| Crystal | System | Theory | Remark | Hill average of the bulk modulus, KH [GPa] | G_VRH [GPa] |
|---|---|---|---|---|---|
| polar orthorhombic (Pca21) HfO2 with Mg on 6.25% of the cation sites and Nb on 12.5% of the cation sites | stress-free, one quasi-random Hf26Nb4Mg2O64 cell | r²SCAN+rVV10 | not checked against measurements | 207 | 112 |
| tetragonal (P42/nmc) ZrO2 with Sr on 6.25% of the cation sites and Nb on 12.5% of the cation sites | stress-free, one quasi-random Zr26Nb4Sr2O64 cell | r²SCAN+rVV10 | not checked against measurements; the tetragonal cell is distorted, and is tetragonal only on average | 117 | 41 |
| vacancy-compensated Mg-doped Pca2₁ Hf0.25Zr0.75O2, Mg on 3.12% of cation sites and vacancies on 1.56% of O sites | 0 GPa, Zr24Hf7MgO63 quasirandom supercell, single configuration | LDA | not checked against measurements | 221 | 105 |
| HfO2:Sr,Mo (3.12 and 3.12 cat%, respectively) in the monoclinic P21/c phase | 0 GPa, Hf30SrMoO64 quasirandom supercell, single configuration | r²SCAN+rVV10 | not checked against measurements | 174 | 99 |
| cation–anion codoped Pca2₁ ZrO2 (Al on 3.12% of cation sites, Cl on 1.56% of anion sites) | 0 GPa, Zr31AlO63Cl quasirandom supercell, single configuration | GGA-PBEsol | not checked against measurements | 194 | 97 |
| vacancy-compensated Li-doped Pca2₁ Hf0.5Zr0.5O2, Li on 6.25% of cation sites and vacancies on 4.69% of O sites | 0 GPa, Hf15Zr15Li2O61 quasirandom supercell, single configuration | GGA-PBEsol | not checked against measurements; the polar phase is strongly distorted | 185 | 80 |
| monoclinic (P21/c) HfO2 with Se on 1.56% of the anion sites | stress-free, Hf32O63Se cell | r²SCAN+rVV10 | not checked against measurements | 188 | 104 |
| baddeleyite-type (P21/c) Hf0.5Zr0.5O2 with Sr substituting 3.12% of the cations, dopant-compensating vacancies on 1.56% of the O sites and additional uncompensated vacancies on 3.12% of the O sites | 0 GPa, Zr16Hf15SrO61 quasirandom supercell, single configuration | r²SCAN+rVV10 | not checked against measurements | 161 | 90 |